gaseous BrF2⁻, singlet, anion of: bromine difluoride by ωB97X-D3(BJ) -> Br-F distance (center to ligand) 1.960 Å, F-Br-F angle 180 degrees